Calculated properties

Task: estimate the r2SCAN+rVV10 result for P-3m1 TiSe2(0001) on Pnma NiSi(111).
Answer: work of separation 1.28 J/m², shortest distance across 2.23 Å and contact potential 0.979 eV